DFT results

TaV2Co5 (Cmmm, No. 65) / PBEsol / average distance from Ta to its 12 nearest neighbors: 2.603 Å
ZrHf3TaCo (Imm2, No. 44) / PBEsol / average distance from Ta to its 12 nearest neighbors: 2.995 Å
TaTiNi10 (C2/m, No. 12) / r2SCAN / average distance from Ta to its 12 nearest neighbors: 2.534 Å / average distance from Ti to its 12 nearest neighbors: 2.524 Å
Ta3WMo4Ru4Pt4 (Immm, No. 71) / r2SCAN / average distance from Ta to its 12 nearest neighbors: 2.790 Å